Calculated properties

Task: estimate the r2SCAN+rVV10 result for the 180° wall between polar domains on the (31-40) plane of wurtzite GaN (IDB* wall with one kink per 3.5 unit cells, moving by kink propagation, -1% biaxial strain in the basal plane).
Answer: mean bond distance around Ga atoms in the domain interior 1.934 Å, d_mean(Ga) at the domain wall 1.927 Å and ⟨d(Ga)⟩, saddle point of wall motion 1.925 Å